First-principles data

trigonal Ta5Nb3C2N2 (P3m1, No. 156) by HSE → electronic density of states near the Fermi level (within about 0.4 eV) 0.324 states/eV per atom
EuHg3, film with its surfaces parallel to the (0001) planes, approximately 8 Å thick, with Y on the outermost Eu sites by GGA-PBEsol → avg. NN distance r_NN 3.122 Å, thickness between the outermost atoms 5.279 Å, distance from a substituted site to the nearest host atom in the film 3.054 Å
tetragonal Ta4N5 (I4/m, No. 87), (1 0 0) face, d_slab = 10.2 Å by r²SCAN → electronic density of states near the Fermi level (within about 0.2 eV) 0.248 states/eV per atom
trigonal GaAl3As4 (P3m1, No. 156), neutral antisite gallium on the arsenic sublattice (Ga_As) (site 4 of 4), 32-atom supercell by HSE (remark: doubtful) → calculated maximum bandgap in the neighbourhood of the Fermi energy 0.604 eV, total spin moment m_s of the cell 0.500 Bohr magnetons, largest local magnetic moment (spin contribution) 0.110 Bohr magnetons [experimental value: undoped Ga0.25Al0.75As (alloy, F-43m): band gap 2.0 eV (300 K, indirect, Schottky barrier photoresponse)]
triclinic InGa6AlSb8 (P1, No. 1), neutral antisite indium on the gallium sublattice (In_Ga) (site 6 of 6), 32 atoms per supercell, pure elements as reference by WC (remark: doubtful: it includes the strain energy of another functional's geometry) → defect formation enthalpy ΔH_f 0.16 eV
ScRh4Ga3 (R-3m), Ni substituting for Rh (8-fold site), 1 in 16 by r²SCAN → cell length a 4.312 Å, length of lattice vector c 20.98 Å, mean dopant-site bond length (CN = 8) 2.599 Å, volume change per atom -0.500 %
hexagonal Ni6Zn2Ge (P-62m, No. 189), (10-10) face, d_slab = 5.9 Å by GGA-PBEsol → workfunction 4.92 eV
orthorhombic TiRh2Al8 (Immm, No. 71), neutral vacancy on the aluminum sublattice (V_Al) (next to 7 Al, 3 Rh and 1 Ti), 33 atoms per supercell, pure elements as reference by PET-MAD-S 1.6 (machine-learned potential) → defect formation enthalpy ΔH_f 1.85 eV
YNiCu, (110) film, about 9 Å thick (on the ordered crystal's own axes), with Zn for the outermost Cu by GGA-PBEsol → workfunction 3.39 eV
Cu2C3S3 (P-1), Ru substituting for Cu (site 2 of 3), 12.5% Ru by r²SCAN → cell length a 3.957 Å, b-axis lattice constant 7.907 Å, length of lattice vector c 8.245 Å, mean dopant-site bond length (CN = 4) 2.270 Å, volume change per atom -0.830 %
gold, vanadium on a lattice site, substituted fraction x = 1/27 by r²SCAN → electronic density of states near the Fermi level (within about 0.4 eV) 0.385 states/eV per atom, electron spin polarization in an energy window around E_F 24.97 %, largest local magnetic moment (spin contribution) 2.702 Bohr magnetons
orthorhombic aluminum antimonate (Pnc2, No. 30) by r²SCAN → conduction-band effective mass 0.33 m_0
tetragonal tantalum diboride (I4_1/amd, No. 141), (1 1 0) face, d_slab = 11.2 Å by GGA-PBEsol → workfunction 4.27 eV [experimental value: TaB2 (P6/mmm): work function 4.09 eV (298 K)]
monoclinic zirconium titanate (C2/m, No. 12), (0 0 1) face, d_slab = 14.4 Å by HSE → E_vac − E_VBM 7.26 eV
B2 VRu (Pm-3m, No. 221), potassium substituting for vanadium (K_V), substituted fraction x = 1/16 by HSE → substitution energy 4.88 eV
InAlBP3 (Pmn21), Sn substituting for In, 1 in 4 by AM05 (remark: doubtful: it includes the strain energy of another functional's geometry) → substitution energy 0.76 eV
Ni2Cu4Al9 (P-3m1), Co substituting for Ni, 1 in 6 by r²SCAN → cell length a 4.085 Å, length of lattice vector c 14.70 Å, mean dopant-site bond length (CN = 11) 2.531 Å, volume change per atom -0.090 %
hexagonal HfRuGa (P-62m, No. 189), (10-10) face, d_slab = 6.1 Å by r²SCAN → electronic density of states near the Fermi level (within about 0.2 eV) 0.984 states/eV per atom
trigonal Fe5Si (P-3m1, No. 164), (11-20) face, d_slab = 7.9 Å by HSE → electronic density of states near the Fermi level (within about 0.2 eV) 0.282 states/eV per atom, electron spin polarization in an energy window around E_F -18.52 %, largest local magnetic moment (spin contribution) 3.061 Bohr magnetons
trigonal MgCd2Zn3S6 (P3m1, No. 156), arsenic substituting for sulfur (As_S) (site 3 of 6), substituted fraction x = 1/24 by PET-OMat-S (machine-learned potential) → substitution energy 2.21 eV
monoclinic PbGeAs4Te8 (Cm, No. 8) by LDA (remark: doubtful: it includes the strain energy of another functional's geometry) → E_mix (ref. GeAs2Te4 and PbAs2Te4, both R3m) 16.04 meV/atom
CoNiAgSb4 (C2/m) by MACE-MPA-0 (machine-learned potential) → Debye temperature derived from elastic moduli 215.6 K
BaAg3In, (100) film, about 8 Å thick, with Au for the outermost Ag by HSE → electronic density of states near the Fermi level (within about 0.2 eV) 0.434 states/eV per atom
Ti6Pt7Al16 (Fm-3m) by GGA-PBEsol → electronic density of states near the Fermi level (within about 0.4 eV) 0.341 states/eV per atom